At the PET-OMat-S (machine-learned potential) level, LaPtPdIn2 in P4/nmm shows a softest optical mode frequency at q = 0 (negative if unstable) of 37.65 1/cm.
At the r2SCAN meta-GGA level, MgLa2Co2 in Cmmm (+1.2% uniaxial strain along [001]) shows a calculated energy gap of 0.0 eV.
At the r2SCAN meta-GGA level, Mn2NiMoO6 in R3 (at 8 GPa) (remark: doubtful: the average over energy may be far from the value at the Fermi level itself, and can even change the other way) shows a spin polarisation of the electronic states near the Fermi level of -86.86 %.
According to r²SCAN+D3(BJ), CBr4N2S3 in Pna21 (at 2 GPa) has a mean atomic volume of 21 A^3/atom.
According to r2SCAN meta-GGA, beta-TeO3 (-1.6% uniaxial strain along [0001]) has an effective mass of electrons of 0.54 m_e.
According to SevenNet-l3i5 (machine-learned potential), Ir3Ge in Fm-3m has an elastic stiffness constant C11 of 172.8 GPa, an elastic stiffness constant C12 of 267.2 GPa and an elastic stiffness constant C44 of -245.8 GPa.
According to HISS, CoC4N2H4Br2 in Cmmm has a calculated energy gap of 2.4 eV.
At the optPBE-vdW level, Cu2ZnSiO2Se2 in Fmm2 (at 8 GPa) shows a density of states N(E) averaged over approximately EF ± 0.2 eV of 0.169 states/eV per atom.